| Compound | Symmetry | System | Functional | Remark | Surface energy per unit area [J/m2] |
|---|---|---|---|---|---|
| Nb2Rh | I4/mcm | (101) surface, 4.0 Å film | vdW-DF-C09 | doubtful: it includes the strain energy of another functional's geometry | 2.77 |
| Ti2ZrMoC4(11-20) | #160 | 7.8 Å film | BEEF-vdW | doubtful: it includes the strain energy of another functional's geometry | 3.02 |
| Pt4AgCu5 | P4/mmm | (101) surface, 5.4 Å film | HSE06 | doubtful: it includes the strain energy of another functional's geometry | 1.71 |
| La3Rh2In3(10-10) | #189 | 13.2 Å film | r2SCAN | - | 0.98 |
| YAgSe2(100) | #113 | 6.6 Å film | PBEsol | - | 0.52 |
| La2AgP2O(110) | #12 | 4.0 Å film | HSE06 | - | 0.76 |
| TaRu(010) | #65 | 10.1 Å film | HSE06 | doubtful: it includes the strain energy of another functional's geometry | 3.00 |
| Ga2Al3As2Sb3(11-20) | #160 | 6.3 Å film | r2SCAN | - | 0.65 |
| delafossite AgInO2 | R-3m | (10-10) surface, 5.7 Å film | WC | doubtful: it includes the strain energy of another functional's geometry | 1.28 |
| SrInP(100) | #129 | 10.7 Å film | PET-OMat-S (machine-learned potential) | - | 0.64 |
| In4GeS3(100) | #139 | 5.6 Å film | HSE06 | doubtful: it includes the strain energy of another functional's geometry | 0.23 |
| CsTiO6I(11-20) | #149 | 10.4 Å film | r2SCAN | - | 0.58 |
| Hf5MnRh4(110) | #123 | 4.5 Å film | MACE-MPA-0 (machine-learned potential) | - | 1.54 |
| YPt2Sn(10-10) | #194 | 11.7 Å film | HISS | doubtful: it includes the strain energy of another functional's geometry | 1.83 |
| Y3MnAl3Si2(10-10) | #189 | 11.8 Å film | PBEsol | not the ground state | 1.55 |
| TiRh5Zn2 | I4/mmm | (100) surface, 5.9 Å film | PBEsol | - | 2.42 |